Calculated properties

According to DFT (PBEsol), ZrPt6Al (space group P4/mmm) has an E_f of -0.90 eV/atom. At the r2SCAN meta-GGA level, Ca3Ti2O7 (calcium titanium oxide) (space group Imm2, No. 44) shows an E_f of -3.41 eV/atom. Experimentally, Ca3Ti2O7 (Cmc21) has a formation enthalpy of -3950.5 kJ/mol (298 K). According to DFT (PBEsol), intermetallic SrCaAu2Al2 (space group P-3m1, No. 164) has an E_f of -0.61 eV/atom. At the LAK level, TlGaAl3O8 (thallium gallium aluminum oxide) (space group Cm, No. 8) (remark: doubtful: it includes the strain energy of another functional's geometry) shows an E_f of -2.35 eV/atom. At the r²SCAN+rVV10 level, PbCdSe2 (space group Pmmn) shows an E_f of -0.56 eV/atom. According to DFT (PBEsol), LiZrNO (space group Pmmn, No. 59) has an E_f of -2.22 eV/atom. According to PET-MAD-S 1.6 (machine-learned potential), intermetallic La3RhIn3Sn2 (space group P-62m, No. 189) has an E_f of -0.82 eV/atom. At the DFT-LDA level, Mg2Nb2O7 (magnesium niobium oxide) (space group C2/m, No. 12) (remark: doubtful: it includes the strain energy of another functional's geometry) shows an E_f of -3.05 eV/atom. According to HSE06 hybrid DFT, intermetallic SnZn3 (space group Pm-3m, No. 221) has an E_f of 0.14 eV/atom. At the HSE06 hybrid DFT level, intermetallic AlYMg2 (space group Fm-3m, No. 225) shows an E_f of -0.08 eV/atom. According to PET-MAD-S 1.6 (machine-learned potential), MgZn3S4 (magnesium zinc sulfide) (space group R3m, No. 160) has an E_f of -1.18 eV/atom. At the DFT (PBEsol) level, Hf2AlO (hafnium aluminum oxide) (space group P63/mmc, No. 194) shows an E_f of -1.37 eV/atom. At the DFT (PBEsol) level, PbSnZn2Te4 (lead tin zinc telluride) (space group P3m1, No. 156) shows an E_f of -0.21 eV/atom. At the SevenNet-0 (machine-learned potential) level, intermetallic Zn7Ni (space group Fm-3m, No. 225) shows an E_f of -0.09 eV/atom. At the BLYP level, LaNi4Al (space group Cmmm) (remark: doubtful: it includes the strain energy of another functional's geometry) shows an E_f of -0.47 eV/atom. As measured, LaNi4Al (P6/mmm) has a formation enthalpy of -58.6 kcal/mol (aluminum solution calorimetry). According to MS2, intermetallic CoAl (space group P213, No. 198) (remark: doubtful: it includes the strain energy of another functional's geometry) has an E_f of -0.45 eV/atom. In experiments on CoAl (Pm-3m), the formation enthalpy is -26.4 kcal/mol, or -0.572 eV/atom (298 K). At the optB86b-vdW level, Ca2NiO3Br (space group P4/nmm, No. 129) (remark: doubtful: it includes the strain energy of another functional's geometry) shows an E_f of -2.25 eV/atom. According to PET-OMat-S (machine-learned potential), In2Ag2Sn3 (space group I4/mmm) has an E_f of 0.02 eV/atom. According to optB88-vdW, NaCaIrH6 (sodium calcium iridium hydride) (space group P42/mmc, No. 131) has an E_f of -0.68 eV/atom. At the rSCAN level, AuCd2InSe4 (gold cadmium indium selenide) (space group Cm, No. 8) (remark: doubtful: it includes the strain energy of another functional's geometry) shows an E_f of -0.55 eV/atom. According to HSE06 hybrid DFT, Sc2PbSb (scandium lead antimonide) (space group Cmcm, No. 63) has an E_f of -0.80 eV/atom. At the mBEEF level, intermetallic PtCoCu2Al6 (space group P3m1, No. 156) (remark: doubtful: it includes the strain energy of another functional's geometry) shows an E_f of -0.59 eV/atom. According to SevenNet-0 (machine-learned potential), Heusler MnCo2Sb has an E_f of -0.12 eV/atom. According to PET-MAD-S 1.6 (machine-learned potential), In5SbAlP7 (space group R3m, No. 160) has an E_f of -0.26 eV/atom.